Nb3BeC (space group Cmcm), (001) slab; DFT (r2SCAN); E_surf: 2.9 J/m²
NaSn4Te5 (space group Immm), (103) surface; r2SCAN+rVV10; E_surf: 0.4 J/m²
Zr3AuS (space group Cmcm), (131) surface; DFT (r2SCAN); E_surf: 1.4 J/m²
Ag2In2Te3S (space group C2), (110) slab; r2SCAN+rVV10; E_surf: 0.4 J/m²
Mg6ZnMnO8 (space group P4/mmm), (112) slab; r2SCAN+U; E_surf: 2.5 J/m²
TiPtZn2 (space group F-43m), (221) slab; DFT (r2SCAN); E_surf: 1.8 J/m²
SrZnBi2 (space group I4/mmm), (102) surface; r2SCAN+rVV10; E_surf: 0.6 J/m²
InSbS3 (space group Pnma), (001) slab; r2SCAN+rVV10; E_surf: 0.2 J/m²